Simulation summary

In3GaBP5 (R3m) / PET-OMat-S (machine-learned potential) / volume: 22.3 Å³/atom
ZrAs2O6F2 (P-3m1), +1.2% uniaxial strain along [0001] / rev-vdW-DF2 / energy relative to the unstrained cell: -0.178 meV/atom / uniaxial stress, positive in tension: 0.104 GPa
MnPd5 (Amm2) / PBEsol / volume: 14.4 Å³/atom
sodium bismuth titanate (C2/c) / HISS / elastic Debye temperature: 290.9 K